formula	symmetry	functional	energy of formation [eV/atom]
trigonal TaSc<sub>3</sub>Ag<sub>6</sub>LaKO<sub>12</sub>	P312	DFT-r2SCAN	-2.22